Simulation summary

With GGA-PBE, we obtain for the (010) orthorhombic copper germanium selenide surface (Imm2, no. 44) (17.8 Å film) (remark: doubtful) a near-Fermi-level density of states (DOS, window half-width ≈ 0.2 eV) of 0.155 states/eV per atom.
Calculations on the (110) surface of B2 RuAl (Pm-3m) (8.5 Å film) with GGA-PBEsol yield a near-Fermi-level density of states (DOS, window half-width ≈ 0.2 eV) of 0.883 states/eV per atom.
Calculations on the (001) surface of NiAl (P213) (4.6 Å film) with PW91 yield a near-Fermi-level density of states (DOS, window half-width ≈ 0.2 eV) of 0.572 states/eV per atom.
With GGA-PBE, we obtain for the (010) W<sub>3</sub>Ge<sub>2</sub>Si<sub>4</sub> surface (Fmm2, no. 42) (20.8 Å film) a near-Fermi-level density of states (DOS, window half-width ≈ 0.2 eV) of 0.429 states/eV per atom.
With GGA-PBEsol, we obtain for the (010) NiCoGeSi surface (P2<sub>1</sub>/m, no. 11) (6.5 Å film) a near-Fermi-level density of states (DOS, window half-width ≈ 0.2 eV) of 0.726 states/eV per atom.
With GGA-PBE, we obtain for the (11-20) cobalt monoaluminide surface (R-3m, no. 166) (4.1 Å film) a near-Fermi-level density of states (DOS, window half-width ≈ 0.2 eV) of 1.173 states/eV per atom, a spin polarization near the Fermi level of -33.60 % and a maximum spin magnetic moment on a single atom of 1.302 μB.
With r²SCAN, we obtain for the (100) Al<sub>2</sub>Mg surface (Cmcm, no. 63) (8.3 Å film) (remark: doubtful) a near-Fermi-level density of states (DOS, window half-width ≈ 0.2 eV) of 0.330 states/eV per atom.
Calculations on the (110) beta-elemental tin surface (8.2 Å film) with DFT-LDA (remark: doubtful: the k-mesh, or the interpolation on it, may be too coarse) yield a near-Fermi-level density of states (DOS, window half-width ≈ 0.2 eV) of 0.657 states/eV per atom.
With GGA-PBEsol, we obtain for the (110) InAgLi<sub>2</sub> surface (F-43m, no. 216) (4.6 Å film) a near-Fermi-level density of states (DOS, window half-width ≈ 0.2 eV) of 0.471 states/eV per atom.
Calculations on NaPb3 (Pm-3m) with GGA-PBEsol yield a near-Fermi-level density of states (DOS, window half-width ≈ 0.2 eV) of 0.505 states/eV per atom.
With GGA-PBE, we obtain for MoWN (I-4m2, no. 119) a near-Fermi-level density of states (DOS, window half-width ≈ 0.2 eV) of 0.639 states/eV per atom.
Calculations on the (100) MoTiSi<sub>2</sub> surface (Pmn2<sub>1</sub>, no. 31) (7.9 Å film) with GGA-PBE yield a near-Fermi-level density of states (DOS, window half-width ≈ 0.2 eV) of 0.716 states/eV per atom.
Calculations on the (101) ThCr2Si2-type Rh<sub>2</sub>BaAs<sub>2</sub> surface (11.5 Å film) with GGA-PBEsol yield a near-Fermi-level density of states (DOS, window half-width ≈ 0.2 eV) of 0.518 states/eV per atom.
Calculations on the (001) surface of MoFe2B4 (Immm) (18.8 Å film) with GGA-PBEsol yield a near-Fermi-level density of states (DOS, window half-width ≈ 0.2 eV) of 0.513 states/eV per atom, a spin polarization near the Fermi level of -54.84 % and a maximum spin magnetic moment on a single atom of 1.584 μB.
With r²SCAN, we obtain for the (010) NbTaCN surface (Cm, no. 8) (9.0 Å film) a near-Fermi-level density of states (DOS, window half-width ≈ 0.2 eV) of 0.529 states/eV per atom.
Calculations on the (11-20) gamma-molybdenum monocarbide surface (5.8 Å film) with GGA-PBEsol yield a near-Fermi-level density of states (DOS, window half-width ≈ 0.2 eV) of 0.577 states/eV per atom.
Calculations on the (010) Pd<sub>2</sub>Ag<sub>3</sub>LiH<sub>4</sub> surface (Amm2, no. 38) (9.2 Å film) with r²SCAN yield a near-Fermi-level density of states (DOS, window half-width ≈ 0.2 eV) of 0.126 states/eV per atom.
Calculations on the (11-20) antimony arsenide surface (R3m, no. 160) (8.1 Å film) with DFT-LDA (remark: doubtful) yield a near-Fermi-level density of states (DOS, window half-width ≈ 0.2 eV) of 0.107 states/eV per atom.
Calculations on the (001) surface of NiSi (Pmmn) (18.7 Å film) with GGA-PBEsol yield a near-Fermi-level density of states (DOS, window half-width ≈ 0.2 eV) of 0.363 states/eV per atom.
Calculations on the (111) fcc gold surface (7.1 Å film) with r2SCAN+D3(BJ) yield a near-Fermi-level density of states (DOS, window half-width ≈ 0.2 eV) of 0.292 states/eV per atom.
Calculations on the (101) Zr<sub>2</sub>Zn surface (I4/mmm, no. 139) (9.5 Å film) with GGA-PBE yield a near-Fermi-level density of states (DOS, window half-width ≈ 0.2 eV) of 1.123 states/eV per atom.
With GGA-PBE, we obtain for the (100) Al<sub>4</sub>ZnPd surface (I422, no. 97) (9.3 Å film) (remark: doubtful) a near-Fermi-level density of states (DOS, window half-width ≈ 0.2 eV) of 0.345 states/eV per atom.
With LDA (VWN), we obtain for a (101)-oriented slab of CoMo (about 8 Å thick ({111} on the underlying cubic axes), with Ir for the outermost Co) a near-Fermi-level density of states (DOS, window half-width ≈ 0.2 eV) of 1.034 states/eV per atom.
Calculations on the (100) Ag<sub>2</sub>SrSi<sub>2</sub> surface (I4/mmm, no. 139) (8.8 Å film) with vdW-DF-C09 (remark: doubtful) yield a near-Fermi-level density of states (DOS, window half-width ≈ 0.2 eV) of 0.403 states/eV per atom.
Calculations on the (100) ordered TiSe<sub>0.5</sub>S<sub>0.5</sub> surface (Imm2, no. 44) (4.9 Å film) with GGA-PBEsol yield a near-Fermi-level density of states (DOS, window half-width ≈ 0.2 eV) of 0.884 states/eV per atom.
Calculations on a (010)-oriented slab of Pt<sub>3</sub>Sc<sub>2</sub>Si<sub>2</sub> (about 9 Å thick, with Hf for the outermost Sc) with GGA-PBE yield a near-Fermi-level density of states (DOS, window half-width ≈ 0.2 eV) of 0.390 states/eV per atom.
Calculations on an ultrathin sheet of SnHfSe<sub>4</sub> (P2/m, no. 10) (1 layer) with r2SCAN+D3(BJ) yield a near-Fermi-level density of states (DOS, window half-width ≈ 0.2 eV) of 0.147 states/eV per atom.
Calculations on Ni2In3 (P-3m1) with r2SCAN+SOC yield a near-Fermi-level density of states (DOS, window half-width ≈ 0.2 eV) of 0.325 states/eV per atom.
Calculations on an ultrathin sheet of PtSeTe (P3m1, no. 156) (3 layers) with DFT-LDA yield a near-Fermi-level density of states (DOS, window half-width ≈ 0.2 eV) of 0.302 states/eV per atom.
With GGA-PBEsol, we obtain for the (100) surface of NbMo (Cmmm) (8.1 Å film) a near-Fermi-level density of states (DOS, window half-width ≈ 0.2 eV) of 1.084 states/eV per atom.
With GGA-PBEsol, we obtain for the (001) WCoP surface (Pnma, no. 62) (13.4 Å film) (remark: doubtful: the average over energy may be far from the value at the Fermi level itself, and can even change the other way) a near-Fermi-level density of states (DOS, window half-width ≈ 0.2 eV) of 0.675 states/eV per atom.
With GGA-PBE, we obtain for the (0001) surface of Nb2WMo2 (R-3m) (13.8 Å film) a near-Fermi-level density of states (DOS, window half-width ≈ 0.2 eV) of 0.777 states/eV per atom.